SrMgCl4 (space group Cmc21) was studied in r²SCAN+D4, where its mean clamped-ion dielectric constant equals 2.781 and its directionally averaged long-wavelength refractive index equals 1.668.

PbSi5N8 (space group R-3m) ((0001) in-plane biaxial strain of +4.5%) was studied in r2SCAN (remark: doubtful), where its mean clamped-ion dielectric constant equals 6.140.

Within PBE, Ga2CS (space group R3m) (ε_[0001] = +2%, uniaxial) (remark: doubtful) is found to have a mean clamped-ion dielectric constant of 8.030 and a directionally averaged long-wavelength refractive index of 2.834.

Within PBE+D3(BJ), HfPtS4 (space group P2/m) ((100) in-plane biaxial strain of -1.2%) (remark: doubtful) is found to have a mean clamped-ion dielectric constant of 12.67 and a directionally averaged long-wavelength refractive index of 3.559.

In the lab, unstrained KNbO3 (Amm2) shows an electronic permittivity of 4.69. Within PBE+D2, orthorhombic perovskite KNbO3 (shear strain of +4.5% between the [001] and [010] directions) is found to have a mean clamped-ion dielectric constant of 5.185.

ordered Sn0.75Si0.25O2 (space group Cmmm) (ε_[001] = +3%, uniaxial) was studied in PBE (remark: doubtful), where its mean clamped-ion dielectric constant equals 4.732 and its directionally averaged long-wavelength refractive index equals 2.175.

Measurements on Si3N4 (amorphous) find an electronic permittivity of 3.8. willemite-II Si3N4 was studied in LDA, where its mean clamped-ion dielectric constant equals 4.692.

Rb4HgP2 (space group R-3m) (on the lattice of K4HgP2) was studied in PBEsol (remark: doubtful), where its mean clamped-ion dielectric constant equals 5.169 and its directionally averaged long-wavelength refractive index equals 2.273.

Experiment gives KTaO3 (Pm-3m) an electronic permittivity of 4.592 and a refractive index of 2.24 (cubic perovskite, single crystal, paraelectric phase). Within PBE, KTaO3 (space group Pm-3m) is found to have a mean clamped-ion dielectric constant of 5.481, a directionally averaged long-wavelength refractive index of 2.341 and a birefringence Δn (ne − no) of 0.000.

Measurements on unstrained HfO2 (phase not stated) find an electronic permittivity of 4 (refractive index squared). Within PBE, HfO2 (space group P42/nmc) ((001) in-plane biaxial strain of +1.5%) is found to have a mean clamped-ion dielectric constant of 5.046.

Within PBEsol, CdSc2S4 thiospinel (remark: doubtful) is found to have a mean clamped-ion dielectric constant of 7.668 and a directionally averaged long-wavelength refractive index of 2.769.

Within PBEsol, cubic Na3SbSe4 (remark: doubtful) is found to have a mean clamped-ion dielectric constant of 6.158 and a directionally averaged long-wavelength refractive index of 2.482.